{"compound": "wurtzite HgTe", "space_group": "P63mc", "system": "(10-10) surface", "observed": "HgTe (F-43m): ionisation energy 5.5 eV (photoelectric threshold)", "method": "r²SCAN+rVV10", "ionization energy [eV]": 5.0}
{"compound": "Gd-Tl compound GdTl", "space_group": "P4/mmm, #123", "system": "(1 0 1) surface plane", "method": "r²SCAN", "work function [eV]": 3.6}
{"compound": "chalcopyrite ZnSiAs2", "space_group": "I-42d, #122", "system": "neutral zinc vacancy, in the zinc-rich limit", "method": "r²SCAN", "defect formation energy [eV]": 2.5}
{"compound": "CdBaOTe", "space_group": "P63mc, #186", "method": "HSE06+D3", "energy of formation [eV/atom]": -1.7}